CoCrZr in Amm2 | r²SCAN | second-order elastic constant C11 234 GPa | second-order elastic constant C12 100 GPa | second-order elastic constant C13 71.8 GPa | second-order elastic constant C22 176 GPa | second-order elastic constant C23 65.1 GPa | second-order elastic constant C33 142 GPa